According to PBEsol, the (110) facet of Fe2Co3Ga (P4/mmm) (t_film = 6.0 Å) has a surface energy γ of 2.30 J m⁻².

According to PBE+D3, the (10-10) facet of wurtzite InP (t_film = 3.6 Å) has a surface energy γ of 0.58 J m⁻². Experimentally, InP (F-43m) has a surface energy of 0.86 J/m² (single crystal, (110) face, indentation bend fracture).

According to PBEsol, the (11-20) facet of MoRu (P-6m2) (t_film = 6.8 Å) has a surface energy γ of 3.04 J m⁻².

According to CHGNet 0.3.0 (machine-learned potential), the (100) facet of Mn2AlAs (P2_1) (t_film = 14.1 Å) has a surface energy γ of 0.84 J m⁻².

At the PBEsol level, the (010) facet of AlBNP (Cm) (t_film = 7.7 Å) shows a surface energy γ of 0.77 J m⁻².

At the optB88-vdW level, the (100) facet of Si2CGe (P-4m2) (t_film = 8.7 Å) (remark: doubtful: it includes the strain energy of another functional's geometry) shows a surface energy γ of 1.02 J m⁻².

According to PBEsol, the (11-20) facet of RhCo (P-6m2) (t_film = 9.2 Å) has a surface energy γ of 2.73 J m⁻².

According to SevenNet-0 (machine-learned potential), the (100) facet of Fe2Co (Fmmm) (t_film = 4.2 Å) has a surface energy γ of 2.32 J m⁻².

According to PBEsol, the (11-20) facet of FeSe (P6_3/mmc) (t_film = 5.6 Å) has a surface energy γ of 0.82 J m⁻².

According to MS2, the (101) facet of NaGaSe2 (I4/mcm) (t_film = 9.9 Å) (remark: doubtful: it includes the strain energy of another functional's geometry) has a surface energy γ of 0.48 J m⁻².

According to rev-vdW-DF2, the (001) facet of FePtSi2 (P2_1) (t_film = 9.4 Å) (remark: doubtful: it includes the strain energy of another functional's geometry) has a surface energy γ of 1.80 J m⁻².

At the LDA level, the (001) facet of MgO (t_film = 4.2 Å) (remark: doubtful: it includes the strain energy of another functional's geometry) shows a surface energy γ of 1.23 J m⁻². Experimentally, it has a surface energy of 1.2 J/m² ((001) face, extrapolated to 0 K, cleavage or contact angle).

According to SevenNet-0 (machine-learned potential), the (11-20) facet of MnHgSSe (P3m1) (t_film = 8.3 Å) has a surface energy γ of 0.26 J m⁻².

At the WC level, the (110) facet of B2 VMn (t_film = 6.1 Å) (remark: doubtful: it includes the strain energy of another functional's geometry) shows a surface energy γ of 3.47 J m⁻².

At the PBE level, the (001) facet of rock-salt InAs (Fm-3m) (t_film = 11.5 Å) shows a surface energy γ of 0.25 J m⁻². As measured, InAs (F-43m) has a surface energy of 0.43 J/m² (single crystal, (110) face, indentation).

At the PBEsol level, the (100) facet of Mg3RuC4 (Immm) (t_film = 6.8 Å) shows a surface energy γ of 1.30 J m⁻².

According to PBE+D3(BJ), the (010) facet of orthorhombic ZnSiN2 (Pna2_1) (t_film = 15.8 Å) (remark: doubtful: it includes the strain energy of another functional's geometry) has a surface energy γ of 2.55 J m⁻².

According to PET-OMAD-S (machine-learned potential), the (001) facet of TiN (t_film = 14.9 Å) has a surface energy γ of 1.36 J m⁻².

According to PBE, the (11-20) facet of Sc2CSe (R-3m) (t_film = 5.3 Å) has a surface energy γ of 1.63 J m⁻².

According to PBEsol, the (100) surface of CoCuGe2 (Pmn21) (3.5 Å film) has a surface energy γ of 1.42 J m⁻².

At the PET-OMat-S (machine-learned potential) level, the (010) facet of In2AlAs2Sb (Imm2) (t_film = 4.3 Å) shows a surface energy γ of 0.40 J m⁻².

According to LDA, the (010) facet of orthorhombic WP2 (t_film = 11.1 Å) has a surface energy γ of 1.82 J m⁻².

According to r²SCAN, the (11-20) facet of Si3C (R3m) (t_film = 9.9 Å) has a surface energy γ of 0.94 J m⁻².

At the RPBE level, the (110) surface of B2 MgSc (Pm-3m) (7.6 Å film) (remark: doubtful: it includes the strain energy of another functional's geometry) shows a surface energy γ of 1.02 J m⁻².

At the rigid-ion Morse (force field) level, the (100) facet of rutile SnO2 (P4_2/mnm) (t_film = 4.8 Å) shows a surface energy γ of 2.17 J m⁻².

According to WC, the (100) surface of KNi2Se2 (I4/mmm) (5.8 Å film) has a surface energy γ of 0.58 J m⁻².

At the RPBE level, the (010) facet of K2PtS2 (Immm) (t_film = 13.7 Å) (remark: doubtful: it includes the strain energy of another functional's geometry) shows a surface energy γ of 0.42 J m⁻².

According to PET-OMat-S (machine-learned potential), the (100) facet of HfCoNiSi2 (I-4m2) (t_film = 5.6 Å) has a surface energy γ of 2.23 J m⁻².

According to WC, the (11-20) surface of PtAu (P-6m2) (9.7 Å film) (remark: doubtful: it includes the strain energy of another functional's geometry) has a surface energy γ of 1.74 J m⁻².

At the PET-OMat-S (machine-learned potential) level, the (110) facet of rock-salt LuSe (t_film = 15.9 Å) shows a surface energy γ of 0.59 J m⁻².

According to CHGNet 0.3.0 (machine-learned potential), the (11-20) facet of CdZn2Te3 (P3m1) (t_film = 6.7 Å) has a surface energy γ of 0.07 J m⁻².

At the rSCAN level, the (010) facet of Ga2Al3 (Immm) (t_film = 6.2 Å) (remark: doubtful: it includes the strain energy of another functional's geometry) shows a surface energy γ of 0.69 J m⁻².